DFT results

scalar-relativistic PBE0 run on two-atom system of uncharged N and Co in free space, lowest-energy state found, zero impact parameter, as a function of c.m. collision energy (remark: not checked against measurements) finished: r_min(E = 1000 eV) = 0.3598 angstrom, r_min(E = 3000 eV) = 0.2235 angstrom
r2SCAN+rVV10 run on anatase-type TiO₂ with 1 Zn on the Ti sublattice and 1 Zn in interstitial positions per 8 formula units, lowest-energy configuration found, zero stress, space group P1, axes of the ideal anatase cell with a ≤ b (remark: not checked against measurements) finished: a-axis lattice constant = 3.812 angstrom, b-axis lattice constant = 3.905 angstrom, c = 9.423 angstrom, cell volume divided by the number of formula units = 35.07 Å3, maximum lattice angle deviation from 90° = 0.3 °
ωB97M-V/SMD//B3LYP-D4 run on HF₂⁻-mediated Sn–O bond breaking with NH₄⁺ participation in the SnO₂ model compound Sn(OH)₃-OSn(OH)₃ in water, with 3 extra waters treated explicitly, 1 mol L⁻¹ preassembled etchant, metal first coordinates the incoming group (remark: this method missed its lab check; includes the metal's uptake of water; the metal may hold too few waters; forms with a further bridge, which can be much lower, were left out) finished: ΔGPC relative to isolated reactants (T = 25 °C) = -101.7 kJ/mol
LC-ωPBE-D3(BJ)/SMD//B3LYP-D4 run on the aqueous cleavage of the Si-O bond of Si(OH)-O at a bridgehead of the cage Si(OSiH2O)3SiH (a cluster model of SiO2) by F⁻, 3 further explicit waters, etchant at 1 mol/L, associative path (remark: this method missed its lab check) finished: activation free energy at 25 °C (largest rise from the reactants or any earlier minimum) = 67.6 kJ/mol, common logarithm of the transition-state theory (TST) rate per bond per second in 1 molar etchant at 25 °C = 1.0
CCSD(T)//PBE0-D3(BJ) run on the gas-phase reaction Ni(acac)2 + HF → NiF(acac) + Hacac, acac: acetylacetonato (remark: not checked against measurements; a ground state's spin is unsure) finished: 298 K reaction enthalpy = 102.8 kJ/mol
PBE0-D3(BJ) on r2SCAN+rVV10 geometries run on a-C:H with a hydrogen content of 36 at.% (simulation cell C₉₆H₅₄), reaction C=C + H2O → C(OH)-CH of one molecule with one C=C bond, at one 1.35 Å bond picked for a low transition state, with the attacked C bonded to 3 C, and the double bond's other C to 3 C at angles of 109° and 115° to the bond (remark: barely checked against measurements; the glass is a bond-switching model; probably about 0.2 eV too low, to judge by coupled cluster on molecules) finished: E(TS) − E(free molecule) − E(empty glass) = 2.00 eV, ETS − E(lowest state of the molecule beside the bond) = 2.16 eV
r2SCAN-D4//ωB97X-D3(BJ) run on gas-phase dissociative electron attachment e⁻ + TeH(vinyl) → Te(vinyl) + H⁻ (remark: not checked against measurements) finished: 0 K thermochemical threshold energy = 1.92 eV
ωB97M-V//ωB97X-D3(BJ) run on gaseous VO(OH)2, name: dihydroxooxovanadium finished: V 3d character of the orbital vacated on vertical ionization = 73 %, V 4s character of the orbital vacated on vertical ionization = 13 %, O 2p character of the orbital vacated on vertical ionization = 12 %, root-mean-square (RMS) radius of the orbital from which the electron is removed in vertical ionization = 1.1 angstrom
scalar-relativistic r2SCAN run on an isolated pair of neutral Br and Sr atoms, lowest electronic state found finished: HOMO level at 2.2 Å separation = -3.23 eV, HOMO level at 2.4 Å separation = -3.41 eV
r2SCAN+rVV10 run on hydroxylated monoclinic HfO2(-111), with 2.3 terminal OH and 2.3 bridging OH per nm², surface O atom (bonded to H and Hf, and to Si of the adsorbate; 0.1 Å above the adsorbate-free surface's top heavy atom) beside intact adsorbed Si(OEt)4, coverage 0.76 per nm² finished: length of the O–H bond = 0.96 angstrom, length of the O–Hf bond = 2.10 angstrom, length of the O-Si bond to the adsorbed species = 1.85 angstrom
PBEsol run on Ir (Fm3̄m), Ir-site Cu impurity at the 60° dislocation (b = 1/2⟨110⟩), b = 1/2⟨110⟩, line direction ⟨110⟩, slip plane (111), defect spacing of 8.1 Å along the line finished: shortest interatomic distance to Cu in the bulk crystal = 2.7 angstrom, net charge on the copper atom from Löwdin population analysis, in the bulk = 0.56 e
r2SCAN-D4//ωB97X-D3(BJ) run on formation of Ti(SiH₂Br)Br₃ from TiBr₄ and SiH₂ via gas-phase insertion (remark: the same calculation in ωB97M-V missed its lab check on transition metals' reaction enthalpies) finished: ΔHr(T = 298 K) = -163.2 kJ/mol